Calculated properties

monoclinic AlV3O9 in C2/c was studied in r2SCAN, where its elastic constant (C44) equals 24.7 GPa, its elastic constant (C55) equals 48.6 GPa, its elastic constant (C66) equals 47.5 GPa, its elastic constant (C15) equals -7.3 GPa, its elastic constant (C25) equals 3.6 GPa and its elastic constant (C35) equals 8.5 GPa.